## TiTa3N6 in Ia-3
DFT-r2SCAN results
density: 9.84 g/cm^3
energy relative to competing phases: 73 meV per atom
E_coh per atom: 7.06 eV/atom
electronic density of states at the Fermi level N(E_F): 0.27 per eV per atom

## ScAlO3 perovskite
DFT-r2SCAN results
ΔH_f: -3.43 eV/atom

## Hg3O2(BF4)I2 in P2_1/c
DFT-HSE06 results
calculated E_g: 1.10 eV

## Y4InN5 in P4/mmm
DFT-r2SCAN results
density: 5.30 g/cm^3
energy relative to competing phases: 208 meV per atom
E_coh per atom: 5.66 eV/atom